Computed values

Within MACE-MPA-0 (machine-learned potential), SnSiO4 (Ima2) is found to have a V/N of 24.0 Å³/atom. Within MACE-MPA-0 (machine-learned potential), monoclinic CaHfAg7Hg3 (No. 6) is found to have a wavenumber of the lowest-lying optical phonon at the Brillouin zone centre (negative if imaginary) of 30.44 cm-1.